Computed values

Compound  System  Theory  Remark  Result
CHCHC(O)CHCCHC adsorbed on the Ru(0001) surface  -  optB88-vdW//rev-vdW-DF2  the same calculation in rev-vdW-DF2 missed its lab check  formation energy (against CH4(g), H2O(g) and H2(g)) 6.49 eV
MoHOF3 adsorbed on the Mo(110) surface  -  RPBE//rev-vdW-DF2  the same calculation in rev-vdW-DF2 missed its lab check; some starts fell apart, so it may be short-lived  formation energy (against Mo(s), HF(g), H2O(g) and H2(g)) -2.83 eV
interstitial F in loosely packed, low-density amorphous InGaZnO4 (5.53 g/cm³)  site occupied as fluoride at defect charge -1, F bound 2.01 Å from Zn and 2.06 Å from In, electron chemical potential at the CBM, ½F2 reference state  HSE06  a learned potential made the glass; not checked against measurements; one site in one model  formation energy (charge -1) -3.83 eV